Calculated properties

At the r²SCAN level, Fe substituting for Ir in Ca5Ir3O12 in P-62m (1 in 6) (remark: doubtful: the cells may be in different spin or electronic states, so their differences needn't come from the stated change) shows a density of states within about 0.4 eV of the Fermi energy of 0.278 states/eV per atom.

According to r²SCAN, cubic VIn4 in Im-3m has a density of states within about 0.4 eV of the Fermi energy of 0.503 states/eV per atom, a spin polarization P close to the Fermi level of -52.24 % and a largest on-site spin moment of 1.052 μ_B.